First-principles data

An arsenic dopant on a silicon site adjacent to a silicon antisite on the carbon site in 4H-silicon carbide (4H polytype, charge 0, spin 1/2, on the hexagonal site of C and the quasi-cubic site of Si, about Cs symmetry, nucleus: As with 3 C at 1.97 to 1.98 Å and 1 Si at 2.21 Å, part of the defect and with the most spin) was studied in PBEsol on HSE06 geometries (remark: this charge is never the stable one), where its C_Q(⁷⁵As) equals -139 MHz and its spin density integrated over the atom's Voronoi cell equals 0.129 electrons.

The band of the Al-Cl stretch of Cl bonded to Al and Mo (3 modes per cell) at the reacting site after the step MoOCl4 → MoOCl3* + Cl* on bare Al(111) (1.1 nm² cell) was studied in r²SCAN+rVV10 (remark: such values missed their lab check in r2SCAN+rVV10; the product may have lower forms), where its ω_harm (intensity-weighted mean) equals 323 cm⁻¹.